Calculated properties

At the r2SCAN meta-GGA level, Bi2ZnTi6 (P-62m, no. 189) shows an electric field gradient Vzz at Zn of -3.17 ×10²¹ V/m², a quadrupole asymmetry parameter for zinc of 0.02, a modulus of the zinc nuclear quadrupole coupling e²Qq/h of 9.34 MHz, a max. NQR freq. (Zn) of 2.80 MHz, an electric field gradient Vzz at Bi of 15.8 ×10²¹ V/m² and a quadrupole asymmetry parameter for bismuth of 0.01. At the r²SCAN+U level, Np3YK4O12 (C2/m, no. 12) shows an electric field gradient Vzz at Y of 1.20 ×10²¹ V/m² and a quadrupole asymmetry parameter for yttrium of 0.35. At the r2SCAN meta-GGA level, Co9Sc2Ca (R-3m, no. 166) shows an electric field gradient Vzz at Ca of 2.60 ×10²¹ V/m², a quadrupole asymmetry parameter for calcium of 0.00, a modulus of the calcium nuclear quadrupole coupling e²Qq/h of 2.57 MHz, a max. NQR freq. (Ca) of 0.550 MHz, an electric field gradient Vzz at Sc of 0.87 ×10²¹ V/m² and a quadrupole asymmetry parameter for scandium of 0.00. According to r2SCAN meta-GGA, τ-ZrH2P2O8 has an electric field gradient Vzz at Zr of 1.34 ×10²¹ V/m², a quadrupole asymmetry parameter for zirconium of 0.48, a modulus of the zirconium nuclear quadrupole coupling e²Qq/h of 5.72 MHz, a max. NQR freq. (Zr) of 1.65 MHz, an electric field gradient Vzz at H of 3.83 ×10²¹ V/m² and a quadrupole asymmetry parameter for hydrogen of 0.10. At the r²SCAN+rVV10 level, IrInF6 (C2/m, no. 12) shows an electric field gradient Vzz at In of 10.4 ×10²¹ V/m², a quadrupole asymmetry parameter for indium of 0.76, a modulus of the indium nuclear quadrupole coupling e²Qq/h of 195 MHz and a max. NQR freq. (In) of 30.9 MHz. According to r2SCAN meta-GGA, HgNa6F12 (R-3, no. 148) has an electric field gradient Vzz at Na of 0.65 ×10²¹ V/m², a quadrupole asymmetry parameter for sodium of 0.73, a modulus of the sodium nuclear quadrupole coupling e²Qq/h of 1.64 MHz and a max. NQR freq. (Na) of 0.889 MHz. According to r2SCAN meta-GGA, SnPd2Ca2 (C2/c, no. 15) has an electric field gradient Vzz at Ca of 2.12 ×10²¹ V/m², a quadrupole asymmetry parameter for calcium of 0.80, a modulus of the calcium nuclear quadrupole coupling e²Qq/h of 2.09 MHz, a max. NQR freq. (Ca) of 0.418 MHz, an electric field gradient Vzz at Pd of 11.7 ×10²¹ V/m² and a quadrupole asymmetry parameter for palladium of 0.48. According to r2SCAN meta-GGA, Y4Ni2Ge4Bi (C2/m, no. 12) has an electric field gradient Vzz at Ni of 1.65 ×10²¹ V/m², a quadrupole asymmetry parameter for nickel of 0.44, a modulus of the nickel nuclear quadrupole coupling e²Qq/h of 6.47 MHz, a max. NQR freq. (Ni) of 3.34 MHz, an electric field gradient Vzz at Bi of -66.5 ×10²¹ V/m² and a quadrupole asymmetry parameter for bismuth of 0.49. At the r²SCAN+U level, FeZnBaF7 (P21/c, no. 14) shows an electric field gradient Vzz at Ba of -5.08 ×10²¹ V/m², a quadrupole asymmetry parameter for barium of 0.81, a modulus of the barium nuclear quadrupole coupling e²Qq/h of 29.0 MHz, a max. NQR freq. (Ba) of 16.0 MHz, an electric field gradient Vzz at Zn of -4.31 ×10²¹ V/m² and a quadrupole asymmetry parameter for zinc of 0.11. According to r2SCAN meta-GGA, ZnRh2Si (P4/mmm, no. 123) has an electric field gradient Vzz at Si of -1.63 ×10²¹ V/m² and a quadrupole asymmetry parameter for silicon of 0.00. According to r2SCAN meta-GGA, Al2PtNiLa (P4/nmm, no. 129) has an electric field gradient Vzz at La of 5.37 ×10²¹ V/m², a quadrupole asymmetry parameter for lanthanum of 0.00, a modulus of the lanthanum nuclear quadrupole coupling e²Qq/h of 26.7 MHz, a max. NQR freq. (La) of 5.73 MHz, an electric field gradient Vzz at Ni of 3.72 ×10²¹ V/m² and a quadrupole asymmetry parameter for nickel of 0.00. At the r²SCAN+U level, Sr3LaFe2O8 (Amm2) shows an electric field gradient Vzz at La of -14.0 ×10²¹ V/m², a quadrupole asymmetry parameter for lanthanum of 0.07, a modulus of the lanthanum nuclear quadrupole coupling e²Qq/h of 70.0 MHz and a max. NQR freq. (La) of 15.0 MHz. At the r2SCAN meta-GGA level, Zr6RuN4 (Cmcm) shows an electric field gradient Vzz at Ru of -11.0 ×10²¹ V/m², a quadrupole asymmetry parameter for ruthenium of 0.70, a modulus of the ruthenium nuclear quadrupole coupling e²Qq/h of 122 MHz and a max. NQR freq. (Ru) of 34.0 MHz. According to r²SCAN+rVV10, C30H28N2O14Zn3 (P-1, no. 2) has an electric field gradient Vzz at N of -4.39 ×10²¹ V/m², a quadrupole asymmetry parameter for nitrogen of 0.16, a modulus of the nitrogen nuclear quadrupole coupling e²Qq/h of 2.17 MHz and a max. NQR freq. (N) of 1.71 MHz. According to r²SCAN+rVV10, Bi3La3Ca2 (P63/mcm, no. 193) has an electric field gradient Vzz at Ca of 1.41 ×10²¹ V/m², a quadrupole asymmetry parameter for calcium of 0.00, a modulus of the calcium nuclear quadrupole coupling e²Qq/h of 1.39 MHz, a max. NQR freq. (Ca) of 0.297 MHz, an electric field gradient Vzz at La of -5.54 ×10²¹ V/m² and a quadrupole asymmetry parameter for lanthanum of 0.44. According to r2SCAN meta-GGA, AcIrF7 (P21) has an electric field gradient Vzz at Ac of 28.5 ×10²¹ V/m² and a quadrupole asymmetry parameter for actinium of 0.35. At the r²SCAN+rVV10 level, Sr2Au2Bi (Immm) shows an electric field gradient Vzz at Sr of 3.48 ×10²¹ V/m², a quadrupole asymmetry parameter for strontium of 0.17, a modulus of the strontium nuclear quadrupole coupling e²Qq/h of 25.7 MHz, a max. NQR freq. (Sr) of 4.27 MHz, an electric field gradient Vzz at Bi of -47.7 ×10²¹ V/m² and a quadrupole asymmetry parameter for bismuth of 0.24. According to r²SCAN+U, CrAg2Rb3F9 (P-3m1, no. 164) has an electric field gradient Vzz at Ag of -0.14 ×10²¹ V/m², a quadrupole asymmetry parameter for silver of 0.00, an electric field gradient Vzz at Cr of 0.09 ×10²¹ V/m², a quadrupole asymmetry parameter for chromium of 0.00, a modulus of the chromium nuclear quadrupole coupling e²Qq/h of 0.344 MHz and a max. NQR freq. (Cr) of 0.172 MHz. According to r2SCAN meta-GGA, RaLi2Se2 (I4/mmm, no. 139) has an electric field gradient Vzz at Li of 0.00 ×10²¹ V/m², an electric field gradient Vzz at Ra of -2.68 ×10²¹ V/m², a quadrupole asymmetry parameter for radium of 0.00, an electric field gradient Vzz at Se of -1.11 ×10²¹ V/m² and a quadrupole asymmetry parameter for selenium of 0.00. According to r²SCAN+rVV10, CuK2As (Cmcm, no. 63) has an electric field gradient Vzz at K of -1.19 ×10²¹ V/m², a quadrupole asymmetry parameter for potassium of 0.05, a modulus of the potassium nuclear quadrupole coupling e²Qq/h of 1.74 MHz, a max. NQR freq. (K) of 0.868 MHz, an electric field gradient Vzz at Cu of -8.86 ×10²¹ V/m² and a quadrupole asymmetry parameter for copper of 0.04. According to r²SCAN+U+rVV10, Fe2CdRbCl8 (C2/m, no. 12) has an electric field gradient Vzz at Rb of -4.18 ×10²¹ V/m², a quadrupole asymmetry parameter for rubidium of 0.46, a modulus of the rubidium nuclear quadrupole coupling e²Qq/h of 13.5 MHz, a max. NQR freq. (Rb) of 6.98 MHz, an electric field gradient Vzz at Cd of -2.73 ×10²¹ V/m² and a quadrupole asymmetry parameter for cadmium of 0.26. According to r²SCAN+U, VMn2F8 (I-42m, no. 121) has an electric field gradient Vzz at Mn of -1.11 ×10²¹ V/m², a quadrupole asymmetry parameter for manganese of 0.93, a modulus of the manganese nuclear quadrupole coupling e²Qq/h of 8.87 MHz, a max. NQR freq. (Mn) of 2.37 MHz, an electric field gradient Vzz at V of 16.5 ×10²¹ V/m² and a quadrupole asymmetry parameter for vanadium of 0.00. At the r2SCAN meta-GGA level, PdIrRhNi (P4mm, no. 99) shows an electric field gradient Vzz at Pd of 2.10 ×10²¹ V/m², a quadrupole asymmetry parameter for palladium of 0.00, a modulus of the palladium nuclear quadrupole coupling e²Qq/h of 33.6 MHz and a max. NQR freq. (Pd) of 10.1 MHz. According to r2SCAN meta-GGA, CuCa2LiN2 (P42/mnm, no. 136) has an electric field gradient Vzz at N of 1.71 ×10²¹ V/m², a quadrupole asymmetry parameter for nitrogen of 0.73, a modulus of the nitrogen nuclear quadrupole coupling e²Qq/h of 0.844 MHz and a max. NQR freq. (N) of 0.788 MHz.